rutile TiO₂ with 2 Y_Ti and 1 V_O per 8-f.u. cell, (101) epilayer commensurately strained on RuO₂, most stable atomic arrangement identified, sp. gr. P1, crystallographic axes of ideal rutile / DFT (PBEsol) (remark: the same calculation in PBEsol on the r2SCAN+rVV10 structure missed its lab check; the rutile cell is partly reconstructed) / optical relative permittivity parallel to a 5.70 / b-axis optical permittivity 5.63 / c-axis electronic dielectric constant 6.05
anatase-phase TiO₂ with 1 Ti replaced by Ga and 1 O replaced by Cl in a cell of 16 formula units, energetically preferred among sampled configurations, mechanically free, P1 structure, axes a ≤ b of the anatase parent cell / DFT-LDA (remark: the same calculation in PBEsol on the r2SCAN+rVV10 structure missed its lab check) / optical relative permittivity parallel to a 6.67 / b-axis optical permittivity 6.64 / c-axis electronic dielectric constant 6.10
rock-salt MgO with 3 Be for Mg in 16 formula units, lowest arrangement found, stress-free, space group Cm, pseudocubic axes a ≤ b ≤ c / DFT-LDA (remark: the same calculation in PBEsol on the r2SCAN+rVV10 structure missed its lab check) / optical relative permittivity parallel to a 3.13 / b-axis optical permittivity 3.13 / c-axis electronic dielectric constant 3.13
anatase TiO₂ supercell of 8 formula units with 2 Sc and 2 Ta substituting for Ti, lowest-energy configuration in the search, zero-stress geometry, symmetry P1̄, a ≤ b along the parent anatase axes / DFT-LDA (remark: the same calculation in PBEsol on the r2SCAN+rVV10 structure missed its lab check) / optical relative permittivity parallel to a 5.87 / b-axis optical permittivity 5.66 / c-axis electronic dielectric constant 5.25